Simulation summary

| Formula | System | Method | Remark | Valence band maximum relative to the vacuum above (at Γ) [eV] | Share of the valence band maximum on layer 1 from the bottom [%] | Share of the valence band maximum on layer 2 from the bottom [%] | Conduction band minimum relative to the vacuum above (at K) [eV] | Share of the conduction band minimum on layer 1 from the bottom [%] | Share of the conduction band minimum on layer 2 from the bottom [%] |
|---|---|---|---|---|---|---|---|---|---|
| a parallel bilayer of WS2 in AbA BcB stacking | under a vertical pressure of 8 GPa, sites lettered from the bottom, anions in capitals | HSE06 on r²SCAN+rVV10 geometries | not checked against measurements | -5.357 | 45 | 55 | -4.039 | 100 | 0.00 |